DFT results

At the DFT-r2SCAN level, Sn substituting for Ga (site 3 of 4) in Ga2PAs (P1) (under +2% of biaxial strain in the (010) plane ({110} on the underlying cubic axes), 1 in 16) (remark: doubtful) shows a substitutional energy of 1.77 eV.